Computed values

[optB86b-vdW on r²SCAN geometries] cubic Al1 Mo3 [Pm-3n], Sn substitutional on Al (Sn_{Al}), rich limits set by the pure elements or spontaneous vacancies, ignoring other compounds (remark: not checked against measurements): solution energy (Mo-rich, Sn from bulk Sn) = 0.26 eV, solution energy (Al-rich, Sn from bulk Sn) = 1.17 eV
[RPBE on rescaled r²SCAN geometries] hexagonal Si2 Ta1 [P6222], oxygen trapped by the tantalum vacancy, O next to 3 Si, including the vacancy's formation, O taken from O2 gas, removed Ta referred to the pure element (remark: not checked against measurements): solution energy (without zero-point energy) = 1.66 eV, solution energy (with zero-point energy from r2SCAN) = 1.69 eV
[PBEsol on r²SCAN geometries] hexagonal B2 Ti1 [P6/mmm], Zn substitutional on Ti (Zn_{Ti}), rich limits set by the pure elements or spontaneous vacancies, ignoring other compounds (remark: not checked against measurements; may not be converged with the cell's size): solution energy (Ti-rich, Zn from bulk Zn) = 5.10 eV, solution energy (B-rich, Zn from bulk Zn) = 1.71 eV
[DD-PBE0 on r²SCAN geometries] an extra Mo atom in amorphous Al3O3N, charge +2, Fermi level at mid-gap, mean over cells' lowest sites (remark: not checked against measurements; a learned potential made the glass): solution energy (against a free Mo atom) = -2.71 eV
[RPBE on r²SCAN geometries] cubic C1 Zr1 [Fm-3m], Ge substitutional on Zr (Ge_{Zr}) (remark: not checked against measurements): solution energy (against bulk Ge and bulk Zr) = 6.43 eV
[RPBE on r²SCAN geometries] trigonal N1 Ta2 [P-31m], Ge substitutional on Ta (Ge_{Ta}) (remark: not checked against measurements): solution energy (against bulk Ge and bulk Ta) = 3.11 eV
[PBEsol on r²SCAN geometries] tetragonal Ir1 O2 [P42/mnm], Li substitutional on Ir (Li_{Ir}) (remark: not checked against measurements): solution energy (against bulk Li and bulk Ir) = -1.61 eV
[DFT-r2SCAN] cubic Al2 Pt1 [Fm-3m], bromine trapped by the aluminum vacancy, Br next to 4 Pt and 6 Al, including the vacancy's formation, Br taken from Br2 gas, removed Al referred to the pure element (remark: not checked against measurements): solution energy (without zero-point energy) = 2.57 eV, solution energy (with zero-point energy) = 2.58 eV